Calculated properties

1. orthorhombic AgZn2GaS4 [Pmn2_1, no. 31], using the AgCd2GaS4 cell parameters: HSE06@PBE calculated energy band gap 2.3 eV
2. Al3As2Sb [P3m1]: GW (G₀W₀@PBE) calculated energy band gap 1.4 eV